Calculated properties

When Ga2Na2Se3Te in C2 is calculated with optB88-vdW (remark: doubtful: it includes the strain energy of another functional's geometry), the ΔE_f is -0.80 eV atom⁻¹.
When Zn2CdO3 in P63mc is calculated with r2SCAN, the ΔE_f is -1.44 eV atom⁻¹.